Task: estimate the ωB97M-V/SMD//B3LYP-D4 with no outer waters result for the complexation reaction [SnCl4(H2O)2] + Cl⁻ ⇌ [SnCl5(H2O)]⁻ + H2O in aqueous solution (remark: this method missed its lab check; the method's mean absolute error on like measurements is 8.1 log units).
Answer: common logarithm of the equilibrium binding constant at 25 °C 10.3 and ΔrG° at 25 °C -59.1 kJ/mol